Computed values

CaLaAgFeO6 in Pc
functional: HSE06
maximum magnitude of the atomic-sphere moment μ(Fe): 3.15 μB

perovskite VKF3
functional: HSE06
maximum magnitude of the atomic-sphere moment μ(V): 2.26 μB

trigonal CdBiF6 in P-31c, trigonal
functional: HSE06
maximum magnitude of the atomic-sphere moment μ(Bi): 0.15 μB
maximum magnitude of the atomic-sphere moment μ(F): 0.11 μB

orthorhombic Cu3Ba2NaO6 in Fmmm, orthorhombic
functional: HSE06
maximum magnitude of the atomic-sphere moment μ(Cu): 0.66 μB
maximum magnitude of the atomic-sphere moment μ(O): 0.19 μB

tetragonal CrMnGeO6 in P42nm, tetragonal
functional: HSE06
maximum magnitude of the atomic-sphere moment μ(Mn): 2.61 μB
maximum magnitude of the atomic-sphere moment μ(Cr): 1.71 μB

rhombohedral U3PaCs2O12 in R-3m, rhombohedral
functional: HSE06
maximum magnitude of the atomic-sphere moment μ(U): 0.85 μB

rhombohedral CaNiTiP3O12 in R3c, rhombohedral
functional: HSE06
maximum magnitude of the atomic-sphere moment μ(Ni): 1.36 μB

monoclinic Al4Fe2Zn3O12 in C2/m, monoclinic
functional: HSE06
maximum magnitude of the atomic-sphere moment μ(Fe): 4.05 μB
maximum magnitude of the atomic-sphere moment μ(O): 0.19 μB

Sr2MgFeO6 in Fm-3m
functional: HSE06
maximum magnitude of the atomic-sphere moment μ(Fe): 2.50 μB
maximum magnitude of the atomic-sphere moment μ(O): 0.20 μB

orthorhombic Fe2Sr4TlO9 in Fmm2, orthorhombic
functional: HSE06
maximum magnitude of the atomic-sphere moment μ(Fe): 3.66 μB
maximum magnitude of the atomic-sphere moment μ(O): 0.21 μB

trigonal SnCrRbCl6 in P312, trigonal
functional: HSE06
maximum magnitude of the atomic-sphere moment μ(Cr): 2.75 μB

cubic MnMg3O4 in Pm-3m, cubic
functional: HSE06
maximum magnitude of the atomic-sphere moment μ(Mn): 4.17 μB

monoclinic OsCa2IO6 in C2/m, monoclinic
functional: HSE06
maximum magnitude of the atomic-sphere moment μ(Os): 0.38 μB

monoclinic AgMnF4·4H2O in P21/m, monoclinic
functional: HSE06
maximum magnitude of the atomic-sphere moment μ(Mn): 3.36 μB

monoclinic V2La5O12 in C2, monoclinic
functional: HSE06
maximum magnitude of the atomic-sphere moment μ(V): 0.76 μB

Rb2MgMnH6 in P-3m1
functional: HSE06
maximum magnitude of the atomic-sphere moment μ(Mn): 0.81 μB